{"compound": "CrRh₂Ir", "space_group": "Amm2, no. 38", "method": "r²SCAN", "states at the Fermi level per eV per atom of its element (Cr 3d)": 1.07, "states at the Fermi level per eV per atom of its element (Rh 4d)": 0.85, "states at the Fermi level per eV per atom of its element (Ir 5d)": 0.75}
{"compound": "Cr₂Ni₉Ge", "space_group": "P4/mmm, no. 123", "method": "r²SCAN", "absorption of a small sphere in water (400 to 700 nm) [μm²/μm³]": 12, "absorption of a small sphere in water (700 to 1350 nm) [μm²/μm³]": 3.3}